First-principles data

Compound & Space group & Case & Method & Remark & Substitutional energy [eV] \\
\hline
Nb$_2$Se$_7$TeW$_2$ & No. 1 & S$_{Se}$ (site 3 of 7), 1-in-14 replacement & MACE-MPA-0 (machine-learned potential) & doubtful: it includes the strain energy of another functional's geometry & -0.2 \\